Computed values

When a sheet of CaCl₂ (calcium chloride) is calculated with r2SCAN, the ΔEf is -2.7 eV/atom.
When Ni₃Au₃InSn intermetallic [Pmm2] is calculated with AM05 (remark: doubtful: it includes the strain energy of another functional's geometry), the ΔEf is 0.3 eV/atom.
When GaSc₂N₃ (gallium scandium nitride) [P3m1] is calculated with PBE (remark: doubtful: it includes the strain energy of another functional's geometry), the ΔEf is -1.2 eV/atom.
We ran LDA on orthorhombic GeS [Pnma] and found that its ΔEf is -0.4 eV/atom. When it is measured, the formation enthalpy is -69 kJ/mol (298 K).
We ran r2SCAN on GeSi3 [R3m] and found that its ΔEf is 0.0 eV/atom.
We ran PET-OMat-S (machine-learned potential) on 4H-GaN (P63mc before relaxation) (remark: doubtful: it includes the strain energy of another functional's geometry) and found that its ΔEf is -0.2 eV/atom.
When Cd₂Zn₃S₃Se₂ [R3m] is calculated with PBE+D3 (remark: doubtful: it includes the strain energy of another functional's geometry), the ΔEf is -0.7 eV/atom.
When Sn₂GeSi [Pm] is calculated with LDA, the ΔEf is 0.1 eV/atom.